First-principles data

We ran GGA-PBEsol on YTi₂N₃ [I4/mmm] and found that its frequency of the lowest Γ-point optical mode (negative values denote imaginary frequencies) is 192.9 cm⁻¹.
When CdZn7S4Se4 [P3m1] is calculated with PET-OMat-S (machine-learned potential), the frequency of the lowest Γ-point optical mode (negative values denote imaginary frequencies) is 25.60 cm⁻¹, the average lattice thermal conductivity at 300 K is 5.459 W m-1 K-1, the κ_lat ⊥ c at 300 K is 6.011 W m-1 K-1, the κL,c(300 K) is 4.356 W m-1 K-1 and the isotopically pure lattice thermal conductivity κ_pure at 300 K, averaged over x, y and z is 5.632 W m-1 K-1.
We ran PET-OMat-S (machine-learned potential) on wurtzite BeTe (under 2 GPa) and found that its frequency of the lowest Γ-point optical mode (negative values denote imaginary frequencies) is 62.26 cm⁻¹, its average lattice thermal conductivity at 300 K is 68.64 W m-1 K-1, its κ_lat ⊥ c at 300 K is 70.22 W m-1 K-1, its κL,c(300 K) is 65.48 W m-1 K-1 and its isotopically pure lattice thermal conductivity κ_pure at 300 K, averaged over x, y and z is 124.8 W m-1 K-1.
We ran PET-OMAD-S (machine-learned potential) on ZrNb₂N [P4/nmm] and found that its frequency of the lowest Γ-point optical mode (negative values denote imaginary frequencies) is 73.10 cm⁻¹.
We ran PET-OMat-S (machine-learned potential) on AgCuHfSe₃ [Cmcm] and found that its frequency of the lowest Γ-point optical mode (negative values denote imaginary frequencies) is 35.14 cm⁻¹.
When Co₂Si₂Ge [P3̄m1] is calculated with HSE, the frequency of the lowest Γ-point optical mode (negative values denote imaginary frequencies) is 157.0 cm⁻¹.
We ran HSE on thortveitite-type Sc₂Ge₂O₇ (+0.75% (100) biaxial strain) and found that its frequency of the lowest Γ-point optical mode (negative values denote imaginary frequencies) is 44.58 cm⁻¹.
When CsAsSTe [R3m] is calculated with DFT-LDA, the frequency of the lowest Γ-point optical mode (negative values denote imaginary frequencies) is 42.38 cm⁻¹.